compound  symmetry  theory  result
SrRhAg  Imma  DFT-r2SCAN  electric field gradient (EFG) Vzz at silver nuclei -14.7 ×10²¹ V/m²; Ag-site field-gradient asymmetry parameter 0.22
RhPt4B3  Cc  DFT-r2SCAN  electric field gradient (EFG) Vzz at rhodium nuclei -6.67 ×10²¹ V/m²; Rh-site field-gradient asymmetry parameter 0.51
CaSc3Fe  Pm-3m  DFT-r2SCAN  electric field gradient (EFG) Vzz at calcium nuclei 0.00 ×10²¹ V/m²; electric field gradient (EFG) Vzz at scandium nuclei -5.29 ×10²¹ V/m²; Sc-site field-gradient asymmetry parameter 0.00; magnitude of CQ(Sc) 28.2 MHz; frequency of the uppermost Sc NQR line 6.03 MHz; electric field gradient (EFG) Vzz at iron nuclei 0.00 ×10²¹ V/m²
YMn2Al9  P6/mmm  DFT-r2SCAN  electric field gradient (EFG) Vzz at yttrium nuclei 5.97 ×10²¹ V/m²; Y-site field-gradient asymmetry parameter 0.06; electric field gradient (EFG) Vzz at manganese nuclei 1.83 ×10²¹ V/m²; Mn-site field-gradient asymmetry parameter 0.38; magnitude of CQ(Mn) 14.6 MHz; frequency of the uppermost Mn NQR line 4.27 MHz